First-principles data

crystal  case  functional  remark  forward activation barrier from the adsorbed reactant [eV]
elementary step CHNH* → HCN* + H* on the Al/Cu-terminated η2-CuAl(001) surface, with cell axes ordered b < c < a  -  RPBE//rev-vdW-DF2  -  1.78
the reaction C2H5* → C2H4* + H* on Al/Cu-terminated θ-CuAl2(101)  -  rev-vdW-DF2  this method missed its lab check  1.35
cleavage of AlHCl* into AlCl* + H* on a D0₂₃ ZrAl3(110) slab terminated by Al  -  optB88-vdW//rev-vdW-DF2  the same calculation in rev-vdW-DF2 missed its lab check  0.28
surface reaction MoO2Cl2_ads → MoO2Cl_ads + Cl_ads on Mo(110) with 7.1 × 10¹⁴ cm⁻² of preadsorbed CO  1.12 nm² cell  rev-vdW-DF2  this method missed its lab check on clean surfaces' barriers; it may split as it lands  0.10